| crystal | symmetry | case | functional | remark | result |
|---|---|---|---|---|---|
| zirconium orthosilicate | I41/amd | La-F pair (La_Zr–F_O), +1 charge state, S = 1/2, symmetry close to C1 | HSE | the defect's images may have set the spin's place | spin population summed over all F atoms 0.00 electrons; spin population summed over all La atoms 0.00 electrons; spin population summed over all O atoms 1.03 electrons; spin population summed over all Si atoms -0.01 electrons; spin population summed over all Zr atoms -0.02 electrons |
| monoclinic zirconium dioxide | P21/c | Ga-F pair (Ga_Zr–F_O), net charge +1, electron spin 1/2, host O site with 3 bonds to Zr averaging 2.09 Å, symmetry close to C1 | HSE | a lower, rearranged state exists | spin population summed over all F atoms 0.00 electrons; spin population summed over all Ga atoms -0.01 electrons; spin population summed over all O atoms 1.03 electrons; spin population summed over all Zr atoms -0.02 electrons |
| HZO | Pc | Si-F pair (Si_Hf–F_O), polar o-phase, (001) planes stacked Hf/Zr/Hf/Zr, q = 0, spin state S = 1/2, O site with a first shell of 2 Hf + 1 Zr at d_avg = 2.11 Å, local symmetry ~C1 | r²SCAN on HSE06 geometries | this charge is never the stable one | spin population summed over all F atoms 0.04 electrons; spin population summed over all Hf atoms 0.02 electrons; spin population summed over all O atoms 0.30 electrons; spin population summed over all Si atoms 0.59 electrons; spin population summed over all Zr atoms 0.04 electrons |
| hafnium orthosilicate | I41/amd | Ti-F pair (Ti_Hf–F_O), charge q = -1, electron spin 1, symmetry ≈ Cs | PBEsol on HSE06 geometries | - | spin population summed over all F atoms 0.04 electrons; spin population summed over all Hf atoms 0.10 electrons; spin population summed over all O atoms 0.23 electrons; spin population summed over all Si atoms 0.03 electrons; spin population summed over all Ti atoms 1.60 electrons |